3C-SiC, Ag substitutional on Si (AgSi) by DD-RSH-CAM (remark: a charge may not be stable; a further charge may be stable) => highest stable charge q 1 e, lowest stable net charge -2 e
solid C20H34Ge2N4 (SMILES CC[N]1[Ge][N](CC)c2cc3c(cc21)[N](CC(C)(C)C)[Ge][N]3CC(C)(C)C), P21/c phase, molecular solid, 4 formula units in each primitive cell by r²SCAN-D4//rev-vdW-DF2 (remark: the same calculation in rev-vdW-DF2 missed its lab check on differences between like compounds) => electronic sublimation energy (no vibrational corrections) 148.7 kJ mol⁻¹, subl. enthalpy (298 K, ΔE_static − 2RT approximation) 143.8 kJ mol⁻¹, van der Waals (D4) contribution to the static-lattice sublimation energy 103.6 kJ mol⁻¹
T-phase (P42/nmc) HfO2 (101) film with 5 layers of metal ions and vacuum on both sides, planes indexed using lattice constants 3.6, 3.6, 5.2 Å, after adsorption of 2 H2O on each face of the 45 Å² cell by LDA on r²SCAN+rVV10 geometries (remark: not checked against measurements) => bulk energy difference ΔE, parent phase minus monoclinic (P21/c) phase 114.6 meV per cation
gaseous MoF3(NH2)⁺, cation of: amidotrifluoromolybdenum by ωB97M-V//ωB97X-D3(BJ) => GS spin multiplicity 2
acetic acid adsorbed on bare α-quartz SiO2(0001), closed by siloxane bridges, non-dissociative adsorption, θ = 0.70 nm⁻² by RPA@PBEsol//r²SCAN+rVV10 (remark: not checked against measurements) => E_ads (negative for stable adsorption) -0.27 eV
Pt2Si (amorphous), liquid-quenched by PBEsol (remark: even the perfect host changes shape in PBEsol, so it may not keep this structure; a learned potential made the glass) => DOS(E_F) 0.34 states/(eV atom), energy above the I4/mmm crystal 0.191 eV/atom
bare a-InGaZnO4, N atom (bonded to 2 C and Hf) of intact adsorbed Hf(NMe2)4, adsorption density 0.86 nm⁻² by r²SCAN ΔSCF on r²SCAN+rVV10 geometries (remark: not checked against measurements; one small patch, and a learned potential made the glass; partly dissociated, with a bond stretched by over 18%) => core-level shift (CLS) of N 1s referenced to the N atom with 2 C and one Hf as nearest neighbors in an isolated Hf(NMe2)4 molecule 0.67 eV, initial-state component of the N 1s XPS chemical shift with respect to N bonded to 2 C and Hf in gaseous tetrakis(dimethylamido)hafnium 1.64 eV, N 1s binding-energy shift due to final-state effects, relative to nitrogen bonded to 2 C and Hf in gaseous tetrakis(dimethylamido)hafnium -0.97 eV
Si2 Zr1 [Cmcm], H bound to the Zr vacancy, H with 1 Si and 1 Zr neighbors by r2SCAN (remark: not checked against measurements; it has a very soft mode at the vacancy, so its vibrations are rough) => binding energy E_b between the vacancy and the H interstitial (zero-point vibrations included, positive if binding is favourable) 0.51 eV
Ga1 N1 [P6_3mc], Al_Ga at the (0001) I1 stacking fault, q = 0 by HSE06 on r²SCAN geometries (remark: not checked against measurements) => ΔE_seg (site adjacent to the fault plane, nearest position, negative = segregation favored) 0.001 eV, E_seg at the most stable site near the fault, negative for binding 0.000 eV
Al1 N1, Tc substitutional on Al (TcAl), charge 0, atom: N with 3 Al at 1.87 to 1.88 Å and 1 Tc at 1.99 Å, 2.0 Å from the defect by r2SCAN => ground-state Bader charge of N -2.08 e, Bader charge difference Δq of N (defective minus pristine crystal) 0.32 e
SiI3N(C(CH3)(NCH3))(CH3)* on NiSi(111) (Ni/Si termination) by detailed balance with unit sticking on r²SCAN+rVV10//rev-vdW-DF2 (remark: the same calculation in rev-vdW-DF2 missed its lab check on binding energies; a lower, chelated state may have been missed; some starts fell apart, so it may be short-lived) => log10 of the thermal desorption rate constant k_des in s⁻¹ at 200 °C 6.1, log10 of the thermal desorption rate constant k_des in s⁻¹ at 300 °C 8.7, log10 of the thermal desorption rate constant k_des in s⁻¹ at 400 °C 10.4
elementary step *AlH2(Me-amd) → *AlH2 + *Me-amd on the Al/Co termination of CoAl(110), Me-amd: N,N'-dimethylacetamidinate by RPBE//rev-vdW-DF2 (remark: this method puts whole depositions too far uphill) => Δ_rE for separately adsorbed species 1.37 eV
α-As2Te3 [C2/m], Zr substitutional on As (ZrAs), 4i Wyckoff site, 6 Te neighbours, mean distance 2.87 Å, chemical potentials set to the elemental phases by HSE06 (remark: a hybrid suits this metal reservoir poorly; not checked against measurements) => defect formation enthalpy with the Fermi energy at midgap -2.84 eV, defect charge state q (E_F at midgap) 1 e, formation energy at the VBM for charge state +1 -3.22 eV, formation energy at the VBM for charge state -3 -0.51 eV
gas-phase dissociative electron attachment e⁻ + BH3(py) → BH2(py)⁻ + H, py: pyridine by ωB97M-V//ωB97X-D3(BJ) (remark: not checked against measurements) => thermochemical onset at 0 K 2.55 eV
In-doped wurtzite AlN with In on 41.7% of cation sites, fully relaxed, single Al28In20N48 SQS by LDA => piezoelectrically stiffened longitudinal sound velocity along the c axis 7.95 km/s
Si(111) with one F bonded to every outermost Si atom, etch step (*Si)3SiF + HF(g) → (*Si)2SiF2 + *SiH (HF breaking the Si-Si back bond), 1.15 nm² supercell by ωB97M-V//r²SCAN+rVV10 with a CCSD(T) cluster correction (remark: r2SCAN+rVV10 missed its lab check on barriers) => E_a from the adsorbed state 1.91 eV, E_TS − E_separated reactants 1.80 eV, E_b,rev 2.26 eV, overall barrier height, max(E_j − E_i) for state j after state i 1.91 eV
amorphous Si3N4 with 4.3×10¹⁴ cm⁻² NH2 and 4.3×10¹⁴ cm⁻² NH, reaction RuO4 → RuO4* (in which the surface's Si-N bond parts) at a full inhibitor layer of pivalic acid (bound by tBuCOOH + NH2* → C5H9O2* + NH3; 3.4 per nm²), surface cell area 1.16 nm² by r²SCAN+rVV10 (remark: not checked against measurements; a structure isn't fully relaxed; from a constrained structure, not a true saddle; its edge-sharing tetrahedra may be unusually reactive; its electronic state is in doubt; one patch of a glass that a learned potential made; other bonds change too; the slab has a lower form) => activation barrier relative to the adsorbed state 3.85 eV
neon–chromium neutral-atom pair in isolation, lowest potential curve found, separated-atom asymptote set to zero by scalar-relativistic LDA (remark: not checked against measurements) => potential energy of interaction with the atoms 1.5 Å apart 4.404 eV, potential energy of interaction with the atoms 1.6 Å apart 2.952 eV, potential energy of interaction with the atoms 1.8 Å apart 1.311 eV, potential energy of interaction with the atoms 2 Å apart 0.567 eV, potential energy of interaction with the atoms 2.2 Å apart 0.248 eV, potential energy of interaction with the atoms 2.4 Å apart 0.101 eV
Se1 Zn1 [F-43m], antiphase boundary with (110) as its boundary plane, with in-plane displacement from the ideal configuration, p-type, carrier density 10×10²⁰ cm⁻³ by r2SCAN (remark: not checked against measurements) => planar fault energy 1624 mJ/m²
Ru [P6_3/mmc], freestanding 1.22-nm-diameter nanowire oriented along the [0001] direction, periodic cell containing 37 atoms by RPBE on rescaled r²SCAN geometries (remark: functionals differ widely on its moments) => maximum atomic magnetic moment 0.81 Bohr magnetons, min. on-site moment μ_min (negative if antiparallel to μ_max) -0.80 Bohr magnetons, net magnetic moment per 37-atom cell (sum of atomic moments) 1.34 Bohr magnetons
electron-induced heterolytic dissociation SnH2(C2H4) → SnH2⁻ + C2H4⁺ in the gas phase by PBE0-D3(BJ)//ωB97X-D3(BJ) (remark: not checked against measurements) => thermochemical onset at 0 K 9.61 eV
cubic SrTiO3 [Pm-3m], Cu at an interstitial site (Cu_i), using elemental reference phases for the atomic chemical potentials by HSE06 (remark: a lower state may be missing; not checked against measurements) => defect formation enthalpy with the Fermi energy at midgap 2.11 eV, defect charge state q (E_F at midgap) 2 e, formation energy at the VBM for charge state +3 -2.19 eV, formation energy at the VBM for charge state +2 -1.22 eV, formation energy at the VBM for charge state +1 1.18 eV
O vacancy binding two H atoms in amorphous In-Zn-O (In:Zn = 5:1), mean over sites, Fermi level at the conduction band minimum, against ½O2 and ½H2 by r2SCAN (remark: a learned potential made the glass; not checked against measurements) => E_form, charge state +2 1.11 eV, E_form, charge state 0 3.74 eV
gas-phase dissociative ionization e⁻ + Fe(CO)3(SMe2) → Fe(CO)3 + Me2S⁺ + 2 e⁻ by B2GP-PLYP-D3(BJ)//ωB97X-D3(BJ) (remark: not checked against measurements; a ground state's spin is unsure; spin-contaminated) => thermochemical onset at 0 K 9.55 eV